With r²SCAN, we obtain for O at the (11-22)[1-100] symmetric tilt grain boundary in hcp Ru (one solute atom per 0.95 nm²) (remark: not checked against measurements; the host has moments that may be an artifact) a solute energy at the most stable free-surface site on either side of the fracture, relative to interstitial solution in bulk Ru (negative = segregates) of -4.28 eV.